| compound | symmetry | case | theory | density of states at the Fermi level [states/(eV atom)] |
|---|---|---|---|---|
| platinum | Fm-3m | free-standing (111) nanofilm (thickness 2.26 nm), 10-layer slab | PBEsol + non-self-consistent spin-orbit coupling | 1.85 |